{"compound": "K4ThSe4", "space_group": "C2/m", "method": "SCAN", "computed direct band gap [eV]": 2.239}